tetradymite-type Sb2SeTe2, S-for-Se substitution (SSe), 1 in 13 | r2SCAN+D3(BJ)+SOC (remark: doubtful: it includes the strain energy of another functional's geometry) | energy of substitution: -0.03 eV
trigonal Ru4RhNi intermetallic (P3m1), (11-20) facet, 8.0 Å film | r2SCAN+rVV10 | density of electronic states g(E) within roughly 0.2 eV on either side of the Fermi level: 1.445 states/eV per atom